When K₂ScHBr₆ (P-1) is calculated with HSE06, the theoretical min. direct gap is 4.52 eV and the theoretical fundamental gap including spin–orbit effects is 4.45 eV. We ran r²SCAN on NpCu₅Al₇ (Imm2) and found that its volume is 14.7 Å³/atom. We ran r²SCAN on LaIrSi₂ (Cmcm) and found that its interband ε2 at 0.5 eV is 53, its interband ε2 at 0.75 eV is 32, its interband ε2 at 1 eV is 25, its interband ε2 at 1.25 eV is 17, its interband ε2 at 1.5 eV is 14 and its interband ε2 at 2 eV is 14. We ran r²SCAN+U on RbNi(CO3)2 (C2/c) and found that its electronic density of states at the Fermi level N(EF) is 0.46 per eV per atom.